FeO (1 0 1) surface [P42/mmc, No. 131], 9.9 Å film
functional: PBE
remark: not the ground state
work function Φ: 4.97 eV
experimental value: FeO (NaCl type, Fm-3m): work function 3.85 eV

TiSi2, thin (001)-oriented layer, about 7 Å thick, with Al for the outermost Si
functional: PBE
work function Φ: 4.44 eV